r2SCAN predicts that YMg<sub>2</sub>Cu<sub>2</sub> (I4/mmm) has a width of the hyperbolic frequency range of 0.00 eV and an absorptive part ε<sub>2</sub> of the interband dielectric function averaged from 800 to 2500 nm of 22.
r2SCAN + spin-orbit coupling gives SrCaZnSbAs (Cmc2<sub>1</sub>) a valence-band spin-orbit splitting Δ<sub>SO</sub> of 0.38 eV, a spin-splitting energy ΔE (VB) of 9 meV, a valence-band spin-splitting constant of 0.28 eV Å, a conduction-band spin splitting of 0.00 meV and a conduction-band spin-splitting coefficient α of 0.18 eV Å.
r2SCAN shifted to the HSE06 gap predicts that Na2Pb(BO3)2 (R-3) has a n<sub>⊥c</sub> (λ = 589 nm) of 1.91 and a n<sub>c</sub>(589 nm) of 1.79.
r2SCAN shifted to the HSE06 gap gives RbBaSiO3(OH) (P21) a direct absorption edge (α = 1 μm⁻¹) of 6.43 eV, a computed blueshift of the absorption onset from the bandgap of 0.87 eV, a direct absorption edge (α = 10 μm⁻¹) of 7.07 eV, an α at 589 nm (direct transitions only) of 0.00 per μm and a photovoltaic efficiency limit of a 0.5 μm film from direct optical transitions of 0.0 %.